Compound & Symmetry & System & Theory & Electron affinity [eV] \\
\hline
orthorhombic LiTaO$_{3}$(001) & Pnma & top layer O (out of 3 O), then half a layer of Li, Ta, 3 O, 2 O (out of 3 O) and Ta, from the bulk band edges & r2SCAN & 5.6 \\
AgCu3O2 & R-3m & (0001) surface, ending in O over AgCu3, from the bulk band edges & HSE06 & 3.7 \\